Simulation summary

Lu3CdN (Pm-3m) by r2SCAN → optical reflectivity R at 450 nm 48 %, optical reflectivity R at 550 nm 47 %, optical reflectivity R at 633 nm 42 %, optical reflectivity R at 650 nm 42 %
S2 Sn1 Te3 Y6 (C2/m) by r2SCAN+rVV10 → shear modulus G 42.3 GPa, Young modulus 106 GPa, lateral contraction ratio ν 0.26, density 5.76 g/cm^3, hydrostatic bulk modulus 72.3 GPa, universal anisotropy index A^U 1.4
Ag1 B1 Ge1 O4 (I-4) by r2SCAN → minimum B–O interatomic distance 1.48 Å, minimum Ge–O interatomic distance 1.75 Å, minimum Ag–O interatomic distance 2.34 Å
Sc12AgAl3 (P4/mmm) by r2SCAN → mean atomic volume 21.9 A^3/atom
Li4 O6 Rh1 Zr1 (C2) by r2SCAN → Rh magnetic moment 0.53 Bohr magnetons
Ba2 O18 Ru4 Ti3 (P21/c) by r2SCAN → hole effective mass at 3° from the c axis 3.8 m_0, hole eff. mass (b direction) 28 m_0, valence-band hole effective mass at an angle of 3° to the reciprocal axis a* 31 m_0
Cu2C3N3H3I2 (Cmc21) by r2SCAN → energy above the convex hull 179 meV atom⁻¹, cohesive energy per atom 4.23 eV/atom, density 3.69 g/cm^3, heat of formation with spin-orbit effects included -0.027 eV/atom
CsK2InCl4 (P2/m) by r2SCAN+rVV10 → theoretical electronic band gap 3.64 eV
Fe3PtAl4 (Pmmm) by r2SCAN → magnetic moment per atom 0.00 μ_B/atom
B2 Co1 O6 Sr2 (C2/m) by r2SCAN+U shifted to the HSE06 gap → long-wavelength index of refraction 1.77, electronic dielectric constant 3.13, refractive index n (λ = 589 nm) 1.79, Δn(λ → ∞) 0.071, optical birefringence at 589 nm 0.075, V-number 56
NpSbBr6 (C2) by r2SCAN+rVV10 → me* (13° from [101]) 32 m_0
Rb3ScU2Se6 (C2/m) by r2SCAN+rVV10 → electron effective mass m* 0.34 m_0
Al1 Cu2 Zn1 (Pmm2) by r2SCAN → Bader volume averaged over Cu sites 14.7 Å^3, Bader volume averaged over Zn sites 12.8 Å^3, Bader volume averaged over Al sites 8.7 Å^3
Na2Cu(OH)4 (Pna21) by r2SCAN shifted to the HSE06 gap → threshold energy for direct absorption of 1 per micrometer 4.41 eV, theoretical E_onset − Eg 0.29 eV, threshold energy for direct absorption of 10 per micrometer 4.43 eV, linear absorption coefficient (direct transitions, 589 nm) 0.00 per μm, η_max of an ideal 0.5 μm thick solar cell (direct transitions only) 0.0 %
Cl6 Cr1 Cs2 Na1 (Fm-3m) by HSE06 → theoretical electronic band gap 3.83 eV
hexagonal Sc3In (P63/mmc) by r2SCAN → spontaneous magnetization 0.24 T, spin polarization P at the Fermi energy 80 % [lab value: saturation moment per atom = 0.045 μB (hexagonal)]
Cl6 Li1 Lu1 Rb2 (Fm-3m) by r2SCAN+rVV10 shifted to the HSE06 gap → long-wavelength index of refraction 1.70, electronic dielectric constant 2.89, refractive index n (λ = 589 nm) 1.72, V-number 47, threshold energy for direct absorption of 1 per micrometer 6.91 eV, theoretical E_onset − Eg 0.17 eV
B2 Cs2 Hf1 O6 (R-3m) by r2SCAN+rVV10 → electron effective mass for density of states calculations 0.88 m_0, effective density of states for electrons at room temperature 2.1e+19 cm^-3, energy of the next conduction band above the lowest one 0.57 eV, hole effective mass 1.9 m_0, density-of-states mass md* for holes 3.6 m_0, effective density of states in the valence band at room temperature 1.7e+20 cm^-3
Al11 Ca1 Pt1 (C2/m) by r2SCAN → imaginary part of the interband dielectric function at 3 eV 13, imaginary part of the interband dielectric function at 5 eV 4.1
F6 La1 V1 (Fm-3m) by r2SCAN+U → density 3.23 g/cm^3
Bi2 Ga2 Sc5 (Cmce) by r2SCAN → average partial charge on scandium by Bader partitioning 1.47 e, average partial charge on gallium by Bader partitioning -2.00 e, average partial charge on bismuth by Bader partitioning -1.68 e
LaCrSeO6 (P-31c) by r2SCAN+U → avg. spin mag. moment per Cr (own + induced) 3 Bohr magnetons
Au1 Ba4 (Cm) by r2SCAN → mean atomic volume 50.6 A^3/atom
Ca3 Hg2 (P4/mbm) by r2SCAN → heat of formation -0.51 eV/atom [lab value: formation enthalpy = -239 kJ/mol, or -0.496 eV/atom (298 K, Knudsen effusion mass spectrometry)]